Calculated properties

* SnPt2Y [Fm-3m]: AM05 energy of formation -0.88 eV/atom
* BiBa2Sb2 [Immm]: optB88-vdW energy of formation -0.90 eV/atom
* indium arsenate (InAsO4) [I-4]: MACE-MPA-0 (machine-learned potential) energy of formation -1.50 eV/atom; vs measured: InAsO4 (phase not stated): formation enthalpy = -233.8 kcal/mol (298 K)
* SrAgZn2Al [Imm2]: DFT-LDA energy of formation -0.25 eV/atom
* AuZnSr4 [P4/mmm]: DFT (PBEsol) energy of formation -0.21 eV/atom
* Rh3IrMo4 [I4/mmm]: HSE06 hybrid DFT energy of formation -0.26 eV/atom
* AlGa2P2Sb [P3m1]: DFT (PBEsol) energy of formation -0.29 eV/atom
* In2OsTi [F-43m]: DFT (PBEsol) energy of formation 0.14 eV/atom
* chalcopyrite MgSnAs2 [I-42d]: MS1 energy of formation -0.36 eV/atom
* PbGe5 [Imm2]: DFT-LDA energy of formation 0.09 eV/atom
* ordered YTe0.75Se1.25 [Fmm2]: rev-vdW-DF2 (remark: doubtful: it includes the strain energy of another functional's geometry) energy of formation -1.46 eV/atom
* AlGa5In2P8 [P3m1]: DFT (PBEsol) energy of formation -0.35 eV/atom
* Ga2Rh [I4/mcm]: MS-B86bl energy of formation -0.50 eV/atom
* CuAgTi2 [P4mm]: LAK energy of formation 0.00 eV/atom
* InAgZr [P63/mmc]: vdW-DF3-opt2 energy of formation -0.21 eV/atom
* Pb5Se4Te [R-3m]: HSE06 hybrid DFT energy of formation -0.58 eV/atom
* L12 Rh3V: vdW-DF3-opt2 energy of formation -0.39 eV/atom
* CdCu2SiSeTe3 [Cm]: r2SCAN+rVV10+SOC energy of formation -0.25 eV/atom
* Cu2CaSiS4 [I-42m]: PET-OMAD-S (machine-learned potential) energy of formation -0.90 eV/atom
* InBNP [P3m1]: PET-OMAD-S (machine-learned potential) energy of formation -0.20 eV/atom
* AlGaPSb [P-4m2]: MS2 (remark: doubtful: it includes the strain energy of another functional's geometry) energy of formation -0.31 eV/atom
* La3SnO [Pm-3m]: DFT-LDA energy of formation -1.64 eV/atom
* cadmium diphosphide (CdP2) [I4122]: r2SCAN meta-GGA energy of formation -0.18 eV/atom
* InPSSe3 [P1]: PET-OMAD-S (machine-learned potential) energy of formation -0.27 eV/atom
* KFrI2 [R-3m]: AM05 energy of formation -1.53 eV/atom
* ordered Ga0.2Al0.8P [I-4]: PET-MAD-S 1.6 (machine-learned potential) energy of formation -0.69 eV/atom
* Ba2Pb2SbSe2Br [I4/mmm]: r2SCAN+rVV10 (remark: doubtful: it includes the strain energy of another functional's geometry) energy of formation -1.30 eV/atom
* Pb2SrTe3 [P-3m1]: r2SCAN meta-GGA energy of formation -1.00 eV/atom
* Ta2PbBa3O9 [P-3m1]: OFR2 energy of formation -2.83 eV/atom
* Al3In3P4As2 [P3m1]: PET-OMAD-S (machine-learned potential) energy of formation -0.33 eV/atom
* Ru3Nb2Ti [P4/mmm]: DFT-LDA (remark: doubtful: it includes the strain energy of another functional's geometry) energy of formation -0.34 eV/atom
* HfMgN2 [I41/amd]: HSE06 hybrid DFT energy of formation -1.63 eV/atom